First-principles data

DFT (r2SCAN) predicts that Zn on Cu's site at the extrinsic stacking fault on (111) in Cu in Fm-3m (remark: this method missed its lab check) has a Δγ per 1% of sites (dilute random solution estimate) of -2.5 mJ/m².